HfNbFe3Al [R3m, no. 160] by r²SCAN -> net magnetic moment μ 0.00 μB per atom
CsSi (cesium monosilicide) [P-43n, no. 218] by r²SCAN -> net magnetic moment μ 0.00 μB per atom
AgFeGeO4 [I-4, no. 82] by r2SCAN+U -> net magnetic moment μ 0.00 μB per atom
Os12Ir5B17 [P-6m2, no. 187] by r²SCAN -> net magnetic moment μ 0.00 μB per atom
Ba2TiVO6 [I4_1/amd, no. 141] by r²SCAN -> net magnetic moment μ 0.10 μB per atom
MnInO(AsO4) [C2/c] by r²SCAN -> net magnetic moment μ 0.00 μB per atom
Mg2Fe3SbO9 [P6_3/mcm, no. 193] by r2SCAN+U -> net magnetic moment μ 0.00 μB per atom
Y6Mn3Ni7Ga2 [C2/m] by r²SCAN -> net magnetic moment μ 0.00 μB per atom